First-principles data

With PBEsol, we obtain for an ordered alloy formed by replacing 1 out of every 16 Mo atoms with Ir in molybdenum in Im-3m, no. 229 (neutral Mo15Ir supercell, space group Pm-3m, uniaxial tension along [100], transverse stresses relaxed) a true tensile stress σ at ε = 1% of 3.50 GPa, a true tensile stress σ at ε = 2.5% of 8.34 GPa, a true tensile stress σ at ε = 5% of 15.3 GPa, a true tensile stress σ at ε = 7.5% of 20.2 GPa, a true tensile stress σ at ε = 10% of 23.0 GPa and a true tensile stress σ at ε = 11.2% of 23.5 GPa.
With PBEsol, we obtain for CdS in F-43m (in tension along [100], other stresses relaxed) a true tensile stress σ at ε = 15% of 6.34 GPa, a true tensile stress σ at ε = 17.5% of 7.78 GPa, a true tensile stress σ at ε = 20% of 9.31 GPa and a true tensile stress σ at ε = 22.5% of 10.9 GPa.
With PBEsol, we obtain for an ordered alloy with Mo on 1 of 16 Cu sites in Cu in Fm-3m (neutral Cu15Mo cell of symmetry Im-3m, in tension along [110], other stresses relaxed) a true tensile stress σ at ε = 1% of 1.35 GPa, a true tensile stress σ at ε = 2.5% of 2.99 GPa, a true tensile stress σ at ε = 5% of 4.54 GPa, a true tensile stress σ at ε = 6.2% of 4.83 GPa, a true tensile stress σ at ε = 6.9% of 4.86 GPa and a true tensile stress σ at ε = 7.2% of 4.85 GPa.
With RPBE, we obtain for hafnium(III) nitride in Fm-3m, no. 225 (tensile axis ∥ [111], all other σij = 0) (remark: past the first instability in r2SCAN) a true tensile stress σ at ε = 50% of 82.2 GPa.
With RPBE, we obtain for rhodium monosilicide in P2_13, no. 198 (B20 structure, relaxed tension in the [110] direction) a true tensile stress σ at ε = 8.4% of 13.3 GPa.
Calculations on In2O3 in Ia-3 (bixbyite-type structure, in tension along [110], other stresses relaxed) with r2SCAN yield a true tensile stress σ at ε = 15% of 16.6 GPa, a true tensile stress σ at ε = 16.2% of 16.5 GPa and a true tensile stress σ at ε = 17.5% of 15.4 GPa.
With PBEsol, we obtain for trinickel aluminide in Pm-3m, no. 221 (L1_2 structure, uniaxial tension along [111], all other stress components relaxed) (remark: past the first instability in PBEsol) a true tensile stress σ at ε = 12.5% of 29.5 GPa, a true tensile stress σ at ε = 15% of 32.3 GPa, a true tensile stress σ at ε = 17.5% of 34.4 GPa, a true tensile stress σ at ε = 20% of 35.8 GPa, a true tensile stress σ at ε = 22.5% of 36.5 GPa and a true tensile stress σ at ε = 25% of 36.8 GPa.
Calculations on tungsten monocarbide in P-6m2, no. 187 (WC-type, [2-1-10] tension under a constant hydrostatic tensile stress of 2 GPa, other stress components relaxed, stress and strain relative to the hydrostatic state) with PBEsol yield a true tensile stress σ at ε = 15% of 57.4 GPa, a true tensile stress σ at ε = 17.5% of 61.5 GPa, a true tensile stress σ at ε = 20% of 64.3 GPa, a true tensile stress σ at ε = 22.5% of 65.5 GPa, a true tensile stress σ at ε = 25% of 65.5 GPa and a true tensile stress σ at ε = 27.5% of 64.9 GPa.